Computed values

- Si(001)-(2×1) surface terminated with hydrogen except at the reaction site, band of the symmetric Si-H stretch of SiH3 bonded to Si (one mode per cell) at the reacting site after the step Si2H6(g) → SiH3* + SiH3* (at the two atoms of one dimer (bare Si and bare Ge)), 2.4 nm² cell: r2SCAN+rVV10 (remark: the product may have lower forms) avg. bond length (stretching bonds) 1.486 Å, k∥ (Cartesian, interatomic, along the bond) 16.5 eV/Å²
- α-cristobalite SiO2(101) with 4.9 single silanols per nm², band of the O-H stretch of weakly hydrogen-bonded OH bonded to Hf and Si (one mode per cell) at the reacting site after the step O-HfCl3* + H2S → O-HfCl2(SH)* + HCl (earlier: HfCl4 binds at O-H and loses Cl as HCl), 1.6 nm² cell: rev-vdW-DF2 (remark: the product may have lower forms) avg. bond length (stretching bonds) 0.987 Å
- (2×1)-reconstructed Ge(100) surface with each dimer capped by one OH and one H and all OH on the same side of the row, band of the Si-O stretch of O bonded to Ge and Si (mixed with the Ge-O stretch of O bonded to Ge and Si; one mode per cell) at the reacting site after the step O-H* + SiMe3(NMe2) → O-SiMe3* + HNMe2, 1.3 nm² cell: r2SCAN+rVV10 (remark: the product may have lower forms) avg. bond length (stretching bonds) 1.665 Å, k∥ (Cartesian, interatomic, along the bond) 20.1 eV/Å², relative contribution of the named vibration to the band 54 %
- fluorinated α-Al2O3(0001), with 15.3 bridging F per nm², band of the antisymmetric Al-F stretch of F bonded to two Al (mixed with the skeletal bend at Al bonded to three F and three O; the higher in wavenumber of 2 such; one mode per cell), 1.4 nm² cell: r2SCAN+rVV10 avg. bond length (stretching bonds) 1.805 Å, k∥ (Cartesian, interatomic, along the bond) 9.2 eV/Å², relative contribution of the named vibration to the band 67 %